DFT (PBEsol) gives AlAsGa3N3 [Pm] ((001) biaxial strain, ε = -1.2%) a mean atomic volume of 13.3 Å³ per atom.